formula & space group & case & functional & remark & result \\
\hline
Pt$_2$B (010) surface & Fddd & 10.7 Å thick film & MS1 & - & mean density of states in a window of roughly ±0.2 eV centred on E$_F$ 0.388 states/eV per atom \\
Ca$_3$Pd$_2$As$_4$ (110) surface & C2/m & 8.1 Å thick film & HSE12s+SOC & - & mean density of states in a window of roughly ±0.2 eV centred on E$_F$ 0.324 states/eV per atom \\
YCuP & P-6m2 & (11-20) surface, 5.8 Å film & DFT-HSE06 & - & mean density of states in a window of roughly ±0.2 eV centred on E$_F$ 0.366 states/eV per atom \\
ScZr$_2$N$_3$ & - & (10$\bar{1}$0) thin film, ~11 Å thick ({211} of the parent cubic lattice), outermost N replaced by P & BEEF-vdW & - & mean density of states in a window of roughly ±0.2 eV centred on E$_F$ 0.434 states/eV per atom \\
SrHgSn & P63mc & - & DFT-r2SCAN & - & mean density of states in a window of roughly ±0.2 eV centred on E$_F$ 0.134 states/eV per atom \\
Sc$_4$InGaN$_2$ (11$\bar{2}$0) surface & P$\bar{6}$m2 & 8.0 Å thick film & DFT (LDA) & - & mean density of states in a window of roughly ±0.2 eV centred on E$_F$ 0.684 states/eV per atom \\
RhCo$_2$Al$_3$ (110) surface & P4/mmm & 8.2 Å thick film & DFT-r2SCAN & - & mean density of states in a window of roughly ±0.2 eV centred on E$_F$ 0.306 states/eV per atom; spin polarisation in the vicinity of the Fermi level -25.16 %; maximum local spin moment 1.112 μB \\
ZrCo2P2 & - & (100) film, about 7 Å thick (on the ordered crystal's own axes), with Ni for the outermost Co & DFT-r2SCAN & - & mean density of states in a window of roughly ±0.2 eV centred on E$_F$ 0.531 states/eV per atom \\
Hf$_2$ZnSi & - & (010) thin film, thickness t ≈ 9 Å (ordered-cell indices), Ga substitution at the outermost Zn sites & DFT-r2SCAN & - & mean density of states in a window of roughly ±0.2 eV centred on E$_F$ 0.598 states/eV per atom \\
Sc4AgIn2Ga & R-3m & (10-10) surface, 7.0 Å film & optPBE-vdW & - & mean density of states in a window of roughly ±0.2 eV centred on E$_F$ 0.951 states/eV per atom \\
WCoPt (010) surface & Imm2 & 9.2 Å thick film & DFT-HSE06 & - & mean density of states in a window of roughly ±0.2 eV centred on E$_F$ 0.496 states/eV per atom; spin polarisation in the vicinity of the Fermi level 2.14 %; maximum local spin moment 2.050 μB \\
La3B2N4 & Immm & (100) surface, 5.4 Å film & r2SCAN+SOC & doubtful: the cells may differ in a second way, such as a distortion that only some of them made, so their differences needn't come from the stated change & mean density of states in a window of roughly ±0.2 eV centred on E$_F$ 0.367 states/eV per atom \\
molybdenum hemicarbide (110) surface & Pbcn & 3.7 Å thick film & HISS & - & mean density of states in a window of roughly ±0.2 eV centred on E$_F$ 0.495 states/eV per atom \\
Sr$_3$Au$_4$Al$_2$ & C2/m & - & HISS & - & mean density of states in a window of roughly ±0.2 eV centred on E$_F$ 0.447 states/eV per atom \\
Mg5Rh4In & P4/mmm & - & BEEF-vdW & - & mean density of states in a window of roughly ±0.2 eV centred on E$_F$ 0.484 states/eV per atom \\
BaMgZn$_2$Ga$_2$ (11$\bar{2}$0) surface & P$\bar{3}$m1 & 4.4 Å thick film & rev-vdW-DF2 & - & mean density of states in a window of roughly ±0.2 eV centred on E$_F$ 0.480 states/eV per atom \\
Y$_4$Co$_4$Ga (010) surface & C2/m & 6.0 Å thick film & HISS & - & mean density of states in a window of roughly ±0.2 eV centred on E$_F$ 0.429 states/eV per atom; spin polarisation in the vicinity of the Fermi level -5.94 %; maximum local spin moment 1.866 μB \\
ZnInF6 & R-3 & - & DFT-r2SCAN & - & mean density of states in a window of roughly ±0.2 eV centred on E$_F$ 0.856 states/eV per atom \\
MoPd$_4$ (10$\bar{1}$1) surface & R$\bar{3}$m & 9.5 Å thick film & HSE03 & doubtful & mean density of states in a window of roughly ±0.2 eV centred on E$_F$ 0.943 states/eV per atom \\
La$_3$CoAl$_3$Si$_2$ (10$\bar{1}$0) surface & P$\bar{6}$2m & 12.2 Å thick film & DFT-r2SCAN & - & mean density of states in a window of roughly ±0.2 eV centred on E$_F$ 0.536 states/eV per atom \\
NiCu (10$\bar{1}$1) surface & R$\bar{3}$m & 6.4 Å thick film & DFT-PBEsol & - & mean density of states in a window of roughly ±0.2 eV centred on E$_F$ 1.132 states/eV per atom; spin polarisation in the vicinity of the Fermi level -67.09 %; maximum local spin moment 0.593 μB \\
YScIr & Pnma & (001) surface, 8.6 Å film & vdW-DF3-opt2 & - & mean density of states in a window of roughly ±0.2 eV centred on E$_F$ 0.938 states/eV per atom \\
CeCoSb$_2$ & P4/nmm & - & DFT-PBEsol & - & mean density of states in a window of roughly ±0.2 eV centred on E$_F$ 1.000 states/eV per atom; spin polarisation in the vicinity of the Fermi level -9.26 %; maximum local spin moment 1.019 μB \\
Zr$_2$NiCu (010) surface & P2$_1$/m & 6.2 Å thick film & r2SCAN+rVV10 & - & mean density of states in a window of roughly ±0.2 eV centred on E$_F$ 0.984 states/eV per atom \\